Computed values

Hg$_{4}$SSe$_{2}$Te (space group Pmm2); LDA; mean atomic volume: 28.7 A^3/atom
Fr$_{2}$Na$_{2}$TeSe (space group Imma); r²SCAN; mean atomic volume: 38.5 A^3/atom